DFT results

r2SCAN+U+rVV10 predicts that sodium tin vanadium chloride (NaSnVCl₆) in P-31c has a V_zz at the Na nucleus of 0.28 ×10²¹ V/m², an asymmetry parameter of the electric field gradient at Na of 0.00, a magnitude of the Na quadrupole coupling constant of 0.699 MHz, a highest pure quadrupole resonance frequency of sodium of 0.350 MHz, a V_zz at the Sn nucleus of 0.117 ×10²¹ V/m² and an asymmetry parameter of the electric field gradient at Sn of 0.00.